{"compound": "an O vacancy near the interface of amorphous HfO2 on amorphous In3GaZn2O8", "system": "2.5 Å into the amorphous In3GaZn2O8 from interface 1, at a site bonded to 3 In + 1 Zn", "method": "TASK", "remark": "one site in one model; a metastable level in HSE06; the glass itself may hold the carrier; the same calculation in HSE06 missed its lab check", "(+1/0) charge transition level above the VBM of amorphous In3GaZn2O8 [eV]": 1.41}
{"compound": "H interstitial near the amorphous Al2O3/amorphous In3GaZn2O8 interface", "system": "host a-In3GaZn2O8, depth from interface 2: 3.6 Å, bonded neighbors: 1 O at q = +1, 1 In and 1 Zn at q = -1", "method": "HISS", "remark": "one site in one model; one charge is only metastable; the glass itself may hold the carrier; the same calculation in HSE06 missed its lab check", "(+1/-1) charge transition level above the VBM of amorphous In3GaZn2O8 [eV]": 3.44}